| Formula | Symmetry | System | Method | Remark | Surface energy [J/m2] |
|---|---|---|---|---|---|
| RuPt | P4/mmm | (001) surface | r2SCAN | - | 1.89 |
| La-Pr-Ni-Ru compound LaPrNi8Ru2 | C222 | (010) surface | r2SCAN | - | 1.82 |
| AlNbO3 | P-6m2 | (0001) surface | r2SCAN | may be polar | 1.72 |
| (100) chalcopyrite BeSb2Si surface | - | - | r²SCAN+rVV10 | - | 0.95 |
| (0001) As4Mg9Te5Zn2 surface | R-3m | - | r²SCAN+rVV10 | - | 0.72 |
| Zn3GaO4 | I-42m | (101) surface | r2SCAN | - | 0.60 |
| nickel iridium antimonide (Ni11Ir24Sb) | Pmmm | (100) surface | r2SCAN | - | 2.42 |
| Ti4N5 | P-1 | (3-10) surface | r2SCAN | - | 1.27 |
| lithium tantalum nitride (LiTaN2) | R-3m | (0001) surface, different surface termination | r2SCAN | may be polar | 2.02 |
| lanthanum gold germanide (La2Au5Ge3) | Ibam | (130) surface | r2SCAN | - | 0.89 |
| (120) B7F64FeSb7Ta surface | Pm | - | r²SCAN+rVV10 | - | 0.14 |
| hafnium nitride (Hf2N) | Pnnm | (210) surface | r2SCAN | - | 2.05 |
| (001) AlGePt3Si surface | P21/c | - | r2SCAN | - | 1.58 |
| (001) As4Ga2SiZn surface | P-42m | - | r²SCAN+rVV10 | - | 1.03 |
| Sc-Zr-W-Ru compound Sc2ZrWRu4 | R-3m | (01-18) surface | r2SCAN | - | 2.38 |
| (100) N2O6Sr surface | Pa-3 | - | PBEsol | - | 0.22 |